MACE-MPA-0 (machine-learned potential) run on CrMnPGe (Cm), -1% uniaxial strain along [100] (remark: doubtful: it relaxed to a cell whose proportions differ from the given one's by over 8%) finished: energy relative to the unstrained structure = 0.319 meV/atom, applied uniaxial stress (σ > 0 for tension) = -0.825 GPa
PW91 run on BiNbSe₂Te₂ (P-6m2) finished: electronic DOS in a window of about ±0.2 eV centered on the Fermi energy = 0.684 states/eV per atom
PET-OMat-S+D3(BJ) (machine-learned potential) run on WMoS₂Se₂ (P-6m2), +2% uniaxial strain along [1-100], other dimensions held finished: minimum optical phonon frequency ω_min at the Γ point (imaginary modes negative) = 22.44 cm^-1
r2SCAN run on CuAu-ordered InGaSb2 (P-4m2) finished: incompressibility = 47 GPa
revPBE run on Ba₂AgAuSb₂ (P-6m2) (remark: doubtful) finished: electronic DOS in a window of about ±0.2 eV centered on the Fermi energy = 0.057 states/eV per atom
PET-MAD-S 1.6 (machine-learned potential) run on Sr₄AlSbO₈ (C2/m) finished: minimum optical phonon frequency ω_min at the Γ point (imaginary modes negative) = 106.3 cm^-1
PBEsol run on InGaSbBi (R3m) finished: lattice constant a = 4.527 Å, lattice parameter c = 22.42 Å, mass density = 6.451 g/cm^3, mean nearest-neighbour distance = 2.754 Å, smallest first-neighbour distance of indium = 2.823 Å, distance from indium to the furthest atom in its first coordination sphere = 2.848 Å
PBE run on VWSe2Te2 (P3m1), on the lattice of NbWSe2Te2 finished: electronic DOS in a window of about ±0.4 eV centered on the Fermi energy = 0.304 states/eV per atom, spin polarization around the Fermi energy = -25.31 %, maximum atom-resolved spin moment = 1.226 Bohr magnetons
HSE06 run on AuAlAsI (R3m) finished: calculated minimum direct band gap = 1.749 eV
GLLB-SC run on ordered ZnSe₀.₅Te₀.₅ (P3m1), -3.6% uniaxial strain along [0001], other dimensions held finished: effective mass of electrons = 0.14 m_e
PET-OMAD-S (machine-learned potential) run on BaGa₂ (P4/nmm) finished: elastic stiffness constant C44 = 13.35 GPa
PBE+D3(BJ) run on CuAlTe2 (I-42d) finished: V/N = 26.9 A^3/atom